DFT results

Within HSE06 ΔSCF on r²SCAN+rVV10 geometries, a surface O atom (bonded to 3 Zn, and to Ga of the adsorbate; 0.1 Å above the adsorbate-free surface's top heavy atom; one of 2 alike) beside the adsorbed product of the step GaMe3 → GaMe2* + Me* on bare wurtzite ZnO(10-10) (coverage 0.75 per nm²) (remark: its lab check passed, but had no case like this; the product may have lower forms) is found to have an E_B(O 1s) (adsorbate-free surface E_vac = 0, calibrated to one experimental line) of 535.16 eV and a XPS chemical shift of O 1s from the substrate component of -0.21 eV.
A C atom (bonded to 2 H, N and C) of intact adsorbed EtNH2 on bare NiAl(110) (coverage 1.08 per nm²) was studied in r²SCAN on r²SCAN+rVV10 geometries (remark: the hole is probably overscreened in this small cell), where its Bader charge on C in the core-hole state, including the charge of the hole equals -0.78 e and its increase in the adsorbate's Bader electron population with the core hole (an overestimate of the charge transfer) equals 0.35.